| formula | space group | case | functional | remark | result |
|---|---|---|---|---|---|
| fragmentation of PtO into platinum and oxygen atoms in the vapor phase | - | - | CCSD(T)//ωB97X-D3(BJ) | not checked against measurements; some of this molecule's thresholds have a large triples correction; includes a large, rough spin-orbit shift; a ground state's spin is unsure | bond dissociation energy D_0 4.04 eV |
| wurtzite AlN (11-20) slab model (space group P63mc, 10 cation layers, no substrate) | - | H2O adsorbed on both faces, 3 per 27 Å² on each | r²SCAN+rVV10 | not checked against measurements | average surface M–O_3c bond length 1.82 Å; average Bader charge of 3-fold coordinated surface O -1.69 e |
| dissociative electron ionisation of an isolated CH2I molecule into CHI⁺, atomic hydrogen and 2 outgoing electrons | - | - | B2GP-PLYP-D3(BJ)//ωB97X-D3(BJ) | not checked against measurements | E_th (thermochemical, 0 K) 12.90 eV |
| monoclinic HfO2 | P21/c | interstitial N, net spin 0 μB at charge +1 and 1 μB at charge 0, in a metastable form at charge +1 | r²SCAN | a lower electronic state was found; one vibration describes it poorly; the host also self-traps holes; such barriers missed their lab check, and real ones can be far lower | classical h⁺ capture barrier (CCD curve crossing, q_initial = 0) 0.01 eV |
| Pca2_1 ZrO2 (011) slab in vacuum (8 cation layers) | - | top and bottom surfaces each with 1 adsorbed NH3 per 38 Å² cell, polar direction c | PBEsol on r²SCAN+rVV10 geometries | not checked against measurements; it may have no barrier to the lower form; sensitive to the arrangement of H; only metastable | vacuum level offset ΔE_vac (positive polar face minus negative polar face) -1.78 eV |
| Si–N bond cleavage by aqueous OH⁻ in the silicon nitride cluster model Si(NH2)2F-NHSiH3 | - | with 3 extra explicit water molecules and 1 M etchant, via an associative route | LC-ωPBE-D3(BJ)/SMD//B3LYP-D4 | this method missed its lab check; ωB97M-V's Si-N barriers are far below those from measured etch rates | free energy of activation ΔG_act (25 °C, max. rise from reactants or any prior minimum) 57.3 kJ/mol; log10 k (Eyring, per bond, k in s⁻¹, 25 °C, 1 M etchant) 2.8 |
| the Al vacancy on Sc-terminated CsCl-type ScAl(111) | - | ideal cut, lowest-energy termination | PBEsol | not checked against measurements; this ideal face wouldn't be stable in equilibrium | effective formation energy at 300 °C relative to the stoichiometric bulk crystal 1.11 eV |
| rearranged form of amorphous SiO2 with F | - | one impact of a neutral 15 eV Ar atom, θ = 0° from the surface normal, impact parameter b = 0.56 Å (F, depth 1.4 Å) and 0.92 Å (Si, depth 2.3 Å), T_slab = 0 K, depth = 0 at the topmost host atom, negative above | r²SCAN molecular dynamics | one trajectory, not a mean; a learned potential made the glass | depth of the projectile at t = 72.4 fs 1.03 Å; depth of the projectile at t = 98.1 fs 1.11 Å; depth of the projectile at t = 218.1 fs 0.27 Å; depth of the projectile at t = 344.1 fs -0.95 Å; depth of the projectile at t = 470.1 fs -2.21 Å; depth of the projectile at t = 596.1 fs -3.60 Å |
| alpha-Ga2O3 | - | tantalum in an interstitial position | HSE06 | a lower state may be missing; spin-orbit coupling matters here, and is left out; less sure for a partly filled d or f shell; an unsure finite-size correction; the host's gap may be too narrow; this method missed its lab check | (5+/3+) level relative to the valence band maximum 3.21 eV; (5+/3+) level's depth below the conduction band minimum 1.43 eV |
| Ir3Ge7-type Mo3Sb7 | - | geometry optimized at the r²SCAN level | HSE06 + Boltzmann transport with a constant relaxation time | the same calculation in r2SCAN missed its lab check on Hall coefficients for a constant mean free path | low-field Hall coefficient R_0 at T = 295 K -1.41 ×10⁻¹⁰ m³/C |
| amorphous InGaZnO4 | - | Ga atom (bonded to 5 O; 2.50 Å from the defect) at an O vacancy holding two H (charge +2; as one H on metal and a hydroxyl; the missing O was bonded to 2 In and 1 Ga; nearest metals Ga at 1.8 Å, In at 2.1 Å, In at 3.0 Å, Ga at 3.7 Å and Ga at 3.7 Å) | HSE06 on r²SCAN geometries | such values missed their lab check; a learned potential made the glass | ⁷¹Ga NMR quadrupolar coupling parameter C_Q -3.4 MHz |
| reaction Ge(GeH3)2(SiH3)-H + F⁻ (Ge-H cleavage, aqueous, SiGe cluster model) | - | 3 additional explicit water molecules, 1 M etchant, direct pathway without adduct formation | PBE0-D3(BJ)/SMD//B3LYP-D4 | this method missed its lab check; ωB97M-V's barriers for Ge and SiGe are far above those from measured etch rates | free energy of activation ΔG_act (25 °C, max. rise from reactants or any prior minimum) 168.0 kJ/mol; log10 k (Eyring, per bond, k in s⁻¹, 25 °C, 1 M etchant) -16.6 |
| H-Si(100) (2×1, singly terminated dimer atoms) relative to a-SiO2 at a surface OH coverage of 4.1 nm⁻² | - | initial uptake of bis(cyclopentadienyl)ruthenium with no inhibitor, p_precursor = 10 Pa | transition-state theory on optB88-vdW//r²SCAN+rVV10 (no better than guessing on published processes) | r2SCAN+rVV10 missed its lab check on sticking probabilities; first steps on ideal surfaces, not a film's selectivity; one patch of a glass that a learned potential made; the slab has a lower form; this approach missed its lab check on selectivity | common logarithm of the H-terminated Si to SiO2 uptake-rate ratio at T = 150 °C -4.2; common logarithm of the H-terminated Si to SiO2 uptake-rate ratio at T = 250 °C -3.4; common logarithm of the H-terminated Si to SiO2 uptake-rate ratio at T = 350 °C -3.1 |
| adsorbed SiH2 on bare Rh(111) | - | coverage 1.01 × 10¹⁴ cm⁻², molecular state | vdW-DF2 | partly dissociated, with a bond stretched by over 18%; at best metastable, as a reacted form is lower in r2SCAN+rVV10 | shortest bond from adsorbate Si to surface Rh 2.34 Å |
| near-interfacial nitrogen vacancy in the Si3N4/Si(111) system | - | 3-coordinated site (all Si) in amorphous Si3N4, 4.2 Å away from interface 2 | HSE06 | one site in one model; includes a wider rearrangement of the stack; not converged with the cell's size; this method missed its lab check | +1/0 CTL with respect to the VBM of Si 0.75 eV; thermodynamic transition level (+1/0), energy below the conduction band minimum of Si 0.38 eV; E_t − E_v (+1/0), a-Si3N4 2.08 eV; energy from the +1/0 transition level up to the amorphous Si3N4 CBM 2.36 eV |
| reaction of [Ge(OH)5]⁻ with H2O2 in water to give [Ge(HO2)(OH)4]⁻ and H2O | - | ligand, in any protonation state: peroxide | ωB97M-V/C-PCM//B3LYP-D4 with no outer waters | not checked against measurements, and ωB97M-V/SMD's mean absolute error on binding constants is 8.1 log units | log K_eq at 25 °C 2.8 |
| adsorbed H2O on the Si-terminated (011) facet of PtSi (axes chosen so that b < a < c) | - | - | rev-vdW-DF2 | this method missed its lab check on binding energies | free energy of adsorption with harmonic vibrational contributions at 200 °C and 10 Pa 0.57 eV; free energy of adsorption with harmonic vibrational contributions at 300 °C and 10 Pa 0.79 eV; free energy of adsorption with harmonic vibrational contributions at 400 °C and 10 Pa 1.01 eV |
| amorphous indium gallium zinc oxide with an atomic ratio of In:Ga:Zn = 10:1:1 | - | O atom (neighbours In at 2.15 Å (which has 6 O), In at 2.17 Å (5 O), In at 2.26 Å (6 O), In at 2.42 Å (6 O)), quenched sample no. 3, free of defects, convolved with a 1 eV broadening function, energies calibrated on the observed peak of ZnO | r²SCAN with a full core hole | such values missed their lab check; a learned potential made the glass | X-ray absorption onset E_onset at the O K edge (0.25 Mb criterion) 531.33 eV; O K-edge absorption centroid position in the 528–548 eV window 537.90 eV; E_peak (O K-edge XAS, peak 1 of 4) 533.3 eV; O K-edge XAS peak position (peak 2 of 4) 537.8 eV; energy of the 3rd of 4 absorption maxima at the oxygen K edge 541.3 eV; energy of the 4th of 4 peaks in the oxygen K-edge X-ray absorption spectrum 544.8 eV |
| amorphous In-Ga-Zn oxide (In:Ga:Zn = 1:3:2) | - | O atom (bonded to 2 Ga and 1 Zn; 3.02 Å from the defect) at an O vacancy holding two H (charge 0; as two H on metals; the missing O was bonded to 2 Ga and 1 Zn; nearest metals Ga at 1.9 Å, Ga at 2.0 Å, Zn at 2.2 Å, Ga at 3.1 Å and Ga at 3.2 Å) | r²SCAN | such values missed their lab check; a learned potential made the glass | NQCC C_Q for ¹⁷O 4.30 MHz; electric field gradient asymmetry parameter 0.47 |
| C15b Laves phase SnCu4Mg | - | geometry optimized at the r²SCAN level | LAK | - | ballistic conductance per unit area across the (001) plane 0.318 ×10¹⁵ S/m²; ballistic conductance per unit area across the (110) plane 0.332 ×10¹⁵ S/m²; ballistic conductance per unit area across the (111) plane 0.317 ×10¹⁵ S/m² |
| alpha-Al2O3 | - | pair made of carbon on the aluminum site and an aluminum vacancy defect, Q = +2, S = 2, ~C1 | PBEsol on HSE06 geometries | the ground state is unsure | summed spin population Σρ(Al) -0.03 electrons; summed spin population Σρ(C) 0.00 electrons; summed spin population Σρ(O) 4.03 electrons |
| parallel-stacked bilayer WSe2 in AbA BcB registry | - | P_⊥ = 2 GPa, sites bottom → top, anions uppercase | rev-vdW-DF2 | not checked against measurements | valence band edge E_v relative to the vacuum above the top surface -5.126 eV; E_CBM w.r.t. the vacuum above the top surface -3.924 eV |
| Mo | Im-3m | free-standing [110] NW (diameter 1.04 nm), 24-atom repeat unit | RPBE on rescaled r²SCAN geometries | this method missed its lab check on elements' work functions | electron work function 3.95 eV |
| *CH3NC(CH3)NC + *O → *CH2NC(CH3)NC + *OH on Ru(10-15) | - | - | r²SCAN+rVV10//rev-vdW-DF2 | not checked against measurements | reaction energy at infinite separation of the adsorbed species -0.05 eV |
| CoSi | P213 | nitrogen on the silicon site | PBEsol | not checked against measurements | formation energy above that of the most favorable N site, at the Co-rich extreme where the formation energy of a native defect falls to zero 0.00 eV; formation energy above that of the most favorable N site, at the Si-rich extreme where the formation energy of a native defect falls to zero 2.12 eV; relative formation energy of N (most stable site = 0) at chemical potentials midway between the two limits 0.24 eV |
| six-coordinated surface site of GaF3(01-12) | - | reaction GaCl* + F* + HCl(g) → GaCl2* + HF(g) at a top Ga atom (originally bonded to 6 F), lateral cell area of 2.01 nm² | RPBE//r²SCAN+rVV10 | not checked against measurements; a state may be metastable | reaction energy for uptake of the ligand 0.50 eV |
| amorphous indium gallium zinc oxide with an atomic ratio of In:Ga:Zn = 4:2:3 | - | O atom (neighbours Ga at 1.89 Å (which has 5 O), In at 2.08 Å (6 O), In at 2.12 Å (6 O); 2.73 Å from the defect) at interstitial H (charge -1; as H on metal; nearest metals In at 1.7 Å, In at 2.4 Å, In at 3.1 Å, Zn at 3.3 Å and Zn at 3.6 Å) | r²SCAN | not checked against measurements; a learned potential made the glass; usually not the lowest form at this charge; without the cell's charged background, about 0.2 eV higher per unit of positive charge; with the core hole its sign may differ | initial-state O 1s core-level shift (CLS) from the mean O binding energy in the defect-free film -0.15 eV; O 1s binding energy shift without final-state effects, relative to the same atom in the absence of the defect -0.69 eV |
| non-crystalline Si3N4 with 4.3 surface NH2 and 4.3 surface NH per square nanometer | - | reaction CF3C2H4SH → C3H4F3S* + H* (by S-H scission, opening one of the surface's Si-N bonds), lateral cell area: 1.16 nm² | ωB97M-V//r²SCAN+rVV10 | not checked against measurements; its edge-sharing tetrahedra may be unusually reactive; one patch of a glass that a learned potential made; the slab has a lower form | reaction energy to the adsorbed products, relative to the separated reactants -0.54 eV |
| gaseous SiF(NMe2)2⁺ | - | singlet, cation of: bis(dimethylamido)fluorosilicon | ωB97X-D3(BJ) | - | Si–F distance 1.561 Å; r(Si-N) (center to ligand) 1.637 Å; F–Si–N valence angle 116 deg; N–Si–N interatomic angle 129 deg |
| the gas-phase dissociative electron attachment e⁻ + SiCpMe2 → SiCpMe⁻ (rearranged) + CH3 | - | - | B2GP-PLYP-D3(BJ)//ωB97X-D3(BJ) | not checked against measurements | E_th (thermochemical, 0 K) 1.81 eV |
| the reaction C2H4* → 2 CH2* on Si-terminated Mo5Si3(110) | - | - | RPBE//rev-vdW-DF2 | - | activation barrier relative to the adsorbed reactant 1.68 eV; transition-state energy relative to the gas-phase reactant 0.76 eV |
| one Ti atom on free-standing pristine monolayer 1H-MoS2, at 4% biaxial tension | - | where it lands, in a periodic sheet of 81 atoms | r²SCAN+rVV10 | the spin state depends on the k-mesh | highest occupied eigenvalue aligned to the electrostatic vacuum potential on the atom's side -4.43 eV; ε_LUMO relative to E_vac on the atom's side -4.28 eV |